H2S on fluorinated monoclinic ZrO2(001) with F_br at 7.5 nm⁻² (molecular adsorption, coverage 0.93 nm⁻²) was studied in r2SCAN+rVV10, where its energy cost of deforming the surface to its adsorbed geometry equals 0.15 eV, its ΔE_def of the adsorbate equals 0.01 eV, its adsorbate-surface interaction energy E_int at the adsorbed geometry equals -1.03 eV, its Ec^nl contribution to E_ads equals -0.19 eV, its zero-point energy change upon adsorption (ΔZPE) equals 0.09 eV and its highest harmonic wavenumber of the adsorbate equals 2678 cm⁻¹.

Within r2SCAN+rVV10, CHF3 adsorbed on α-cristobalite SiO2(101) with 4.9 × 10¹⁴ single silanols per cm² (molecular adsorption, coverage 0.61 nm⁻²) is found to have an energy cost of deforming the surface to its adsorbed geometry of 0.08 eV, a ΔE_def of the adsorbate of 0.01 eV, an adsorbate-surface interaction energy E_int at the adsorbed geometry of -0.42 eV, an Ec^nl contribution to E_ads of -0.13 eV, a zero-point energy change upon adsorption (ΔZPE) of 0.02 eV and a highest harmonic wavenumber of the adsorbate of 3151 cm⁻¹.

Hf(OtBu)4 adsorbed on β-Si3N4(0001) with 6.0 F and 6.0 NH per nm² (coverage 0.67 per nm², intact) was studied in r2SCAN+rVV10, where its energy cost of deforming the surface to its adsorbed geometry equals 0.01 eV, its ΔE_def of the adsorbate equals 0.06 eV, its adsorbate-surface interaction energy E_int at the adsorbed geometry equals -0.88 eV and its Ec^nl contribution to E_ads equals -0.74 eV.

the BCl3 adsorption complex on clean W(110) (molecular adsorption, coverage 0.88 nm⁻²) was studied in r2SCAN+rVV10 (remark: at best metastable, as a reacted form is lower in r2SCAN+rVV10), where its energy cost of deforming the surface to its adsorbed geometry equals 0.19 eV, its ΔE_def of the adsorbate equals 1.97 eV, its adsorbate-surface interaction energy E_int at the adsorbed geometry equals -4.51 eV, its Ec^nl contribution to E_ads equals -0.54 eV, its zero-point energy change upon adsorption (ΔZPE) equals -0.01 eV and its highest harmonic wavenumber of the adsorbate equals 595 cm⁻¹.

H2O on Mo(110) precovered with 0.5 ML O in threefold hollow sites, (2×1) cell (molecular adsorption, coverage 0.89 nm⁻²) was studied in r2SCAN+rVV10, where its energy cost of deforming the surface to its adsorbed geometry equals 0.12 eV, its ΔE_def of the adsorbate equals 0.02 eV, its adsorbate-surface interaction energy E_int at the adsorbed geometry equals -0.92 eV, its Ec^nl contribution to E_ads equals -0.15 eV, its zero-point energy change upon adsorption (ΔZPE) equals 0.09 eV and its highest harmonic wavenumber of the adsorbate equals 3790 cm⁻¹.

Within r2SCAN+rVV10, AlMe2Cl adsorbed on diamond(111), with one H on each top C atom (coverage 1.14 per nm², intact) is found to have an energy cost of deforming the surface to its adsorbed geometry of 0.00 eV, a ΔE_def of the adsorbate of 0.02 eV, an adsorbate-surface interaction energy E_int at the adsorbed geometry of -0.47 eV and an Ec^nl contribution to E_ads of -0.32 eV.

Within r2SCAN+rVV10, Ta(NMe2)5 adsorbed on Si(100)-(2×1), with one OH and one H on each dimer, and every OH on the same side of the row (molecular adsorption, coverage 0.85 nm⁻²) is found to have an energy cost of deforming the surface to its adsorbed geometry of 0.19 eV, a ΔE_def of the adsorbate of 0.73 eV, an adsorbate-surface interaction energy E_int at the adsorbed geometry of -1.81 eV and an Ec^nl contribution to E_ads of -0.82 eV.

CO on mono-H-terminated Ge(100)-(2×1), both dimer atoms carrying one H each (molecular adsorption, coverage 0.78 nm⁻²) was studied in r2SCAN+rVV10, where its energy cost of deforming the surface to its adsorbed geometry equals 0.00 eV, its ΔE_def of the adsorbate equals 0.00 eV, its adsorbate-surface interaction energy E_int at the adsorbed geometry equals -0.17 eV, its Ec^nl contribution to E_ads equals -0.11 eV, its zero-point energy change upon adsorption (ΔZPE) equals 0.02 eV and its highest harmonic wavenumber of the adsorbate equals 2179 cm⁻¹.